First-principles data

Crystal  System  Method  Shortest interfacial Ti-Ni bond, adsorbate Ti to substrate Ni [angstrom]  Shortest interfacial F-Al bond, adsorbate F to substrate Al [angstrom]  Largest Δr(Ti–F) upon adsorption [angstrom]
TiF4 adsorbed on bare NiAl(110)  coverage 1.08 per nm², intact  r2SCAN+rVV10  2.24  1.84  0.250